formula	symmetry	system	theory	remark	result	measured
orthorhombic AlAgS₂	Pna2₁	-	DFT-HSE06	-	unit-cell parameter a 6.627 Å; lattice parameter b 8.033 Å; c-axis length 6.459 Å; crystallographic density D_x 3.844 g cm⁻³; ⟨d_NN⟩ 2.329 Å; distance from silver to the closest atom in its first coordination shell 2.557 Å	AlAgS2 (chalcopyrite, I-42d): density 3.94 g/cm³
hexagonal Ti	P6/mmm	uniaxially strained by +0.5% along [0001]	DFT-r2SCAN	-	unit-cell parameter a 4.564 Å; c-axis length 2.838 Å; crystallographic density D_x 4.657 g cm⁻³; ⟨d_NN⟩ 2.703 Å; distance from titanium to the closest atom in its first coordination shell 2.635 Å; first-shell Ti bond distance (max.) 2.993 Å	unstrained Ti (P63/mmc): density 4.5 g/cm³ (298 K); unstrained Ti (ω, hP2, P6/mmm): a = 4.625, c = 2.813 Å (metastable, decompressed)
ZrTe2	P63mc	-	r2SCAN+D3(BJ)	-	unit-cell parameter a 3.986 Å; c-axis length 13.73 Å; crystallographic density D_x 6.088 g cm⁻³; ⟨d_NN⟩ 2.903 Å; distance from zirconium to the closest atom in its first coordination shell 2.900 Å; first-shell Zr bond distance (max.) 2.908 Å	ZrTe2 (P-3m1): density 6.38 g/cm³
gamma-MnO₂	C2/m	-	DFT-r2SCAN	not the ground state	unit-cell parameter a 13.47 Å; lattice parameter b 2.856 Å; c-axis length 4.528 Å; crystallographic density D_x 4.981 g cm⁻³; ⟨d_NN⟩ 1.881 Å; lattice parameter β (conventional cell) 93.53 °	MnO2 (pyrolusite, P42/mnm): density 5.06 g/cm³ (single crystal)
monoclinic Sn₆AgPd₂	C2/m	-	DFT-r2SCAN	doubtful	unit-cell parameter a 12.98 Å	-
monoclinic La₄GeAsTe₂	P2/m	-	DFT-r2SCAN	-	unit-cell parameter a 7.753 Å; lattice parameter b 4.479 Å; c-axis length 7.908 Å; crystallographic density D_x 6.132 g cm⁻³; ⟨d_NN⟩ 3.129 Å; lattice parameter β (conventional cell) 109.1 °	-
trigonal CrWSi₄C₆	P3m1	(0001) biaxial strain, ε = +2.4%	DFT-PBEsol	-	unit-cell parameter a 3.164 Å; c-axis length 15.64 Å; crystallographic density D_x 5.147 g cm⁻³; ⟨d_NN⟩ 1.927 Å; distance from silicon to the closest atom in its first coordination shell 1.906 Å; first-shell Si bond distance (max.) 1.940 Å	-
triclinic C₁₄H₄S₁₂	P1̄	P = 4 GPa	HSE06+D3	-	unit-cell parameter a 5.869 Å; lattice parameter b 6.049 Å; c-axis length 12.05 Å; crystallographic density D_x 2.373 g cm⁻³; ⟨d_NN⟩ 1.428 Å; distance from hydrogen to the closest atom in its first coordination shell 1.081 Å	-